Simulation summary

rev-vdW-DF2 run on Al(CH3)2F adsorbed on the Al/Rh-terminated RhAl(110) surface finished: shortest bond from adsorbate Al to surface Rh = 2.52 Å, shortest bond from adsorbate Al to surface Al = 2.76 Å, shortest bond from adsorbate C to surface Rh = 2.27 Å, shortest bond from adsorbate F to surface Al = 1.91 Å, longest Al-C bond length within the adsorbate = 2.27 Å, Al-F bond length within the adsorbate = 1.83 Å